- gamma-PdCl2 (P21/c): r²SCAN and r²SCAN+rVV10 max. polar LO freq. 346 cm⁻¹
- stillwellite-type BaBAsO5: r2SCAN 11 component of the elastic stiffness tensor in Voigt notation 136 GPa, 12 component of the elastic stiffness tensor in Voigt notation 56.7 GPa, 13 component of the elastic stiffness tensor in Voigt notation 38.6 GPa, 33 component of the elastic stiffness tensor in Voigt notation 229 GPa, 44 component of the elastic stiffness tensor in Voigt notation 35.7 GPa, 14 component of the elastic stiffness tensor in Voigt notation -0.7 GPa
- In3Bi3Se8 (R-3m): r²SCAN+rVV10 atomic volume 29.9 Å³/atom
- monoclinic TiBa2O4: r2SCAN max. polar LO freq. 822 cm⁻¹
- Gd2TiO5 (Pnma), at 600 K: r2SCAN wavenumber below which vibrational modes carry 50% of the heat current 49 cm⁻¹, wavenumber below which vibrational modes carry 90% of the heat current 186 cm⁻¹
- MnZnF4 (P21/c), at 300 K: r²SCAN+U wavenumber below which modes carry 50% of the heat in a polycrystal with 100 nm grains 87 cm⁻¹, wavenumber below which modes carry 90% of the heat in a polycrystal with 100 nm grains 217 cm⁻¹
- Ge3Si2O25P6 (P-31c): r2SCAN vibrational Helmholtz free energy at 50 K 102 meV/atom, vibrational Helmholtz free energy at 100 K 101 meV/atom, vibrational Helmholtz free energy at 200 K 95 meV/atom, vibrational Helmholtz free energy at 298 K 84 meV/atom, vibrational Helmholtz free energy at 600 K 20 meV/atom, vibrational Helmholtz free energy at 1000 K -116 meV/atom
- BSF (P21/m), at 300 K: r²SCAN+rVV10 a-axis lattice thermal conductivity 0.70 W/mK, LTC along the b-axis 18 W/mK, lattice thermal conductivity κl in the c direction 1.4 W/mK
- Rh2O3(II)-type In2O3: r2SCAN centroid of the In-projected phonon DOS 172 cm⁻¹, centroid of the O-projected phonon DOS 426 cm⁻¹
- La2GeWO8 (I-4), electrons: r²SCAN with spin–orbit coupling thermopower S with 1e+18 carriers/cm³ at 600 K -732 uV/K, thermopower S with 1e+19 carriers/cm³ at 600 K -534 uV/K, thermopower S with 1e+20 carriers/cm³ at 600 K -335 uV/K, thermopower S with 1e+21 carriers/cm³ at 600 K -140 uV/K
- Sn3Se2S2 (C2/m), electrons: r²SCAN with spin–orbit coupling (remark: The undoped crystal's own electrons and holes change the coefficient by 10 μV/K or more up to 10¹⁸ per cm³ at 600 K and up to 10¹⁹ at 900 K, and the second set's often at heavier doping and lower temperature too. Those values hang on the gap, and on giving electrons and holes the same relaxation time. r2SCAN usually makes a gap too narrow. HSE06 gives these bands a gap of 0.94 eV) thermopower S with 1e+18 carriers/cm³ at 300 K -419 uV/K, thermopower S with 1e+19 carriers/cm³ at 300 K -226 uV/K, thermopower S with 1e+20 carriers/cm³ at 300 K -71 uV/K, thermopower S with 1e+21 carriers/cm³ at 300 K -42 uV/K
- AgGaTeS (Cc), at 300 K: r²SCAN+rVV10 wavenumber below which modes carry 50% of the heat in a polycrystal with 100 nm grains 36 cm⁻¹, wavenumber below which modes carry 90% of the heat in a polycrystal with 100 nm grains 138 cm⁻¹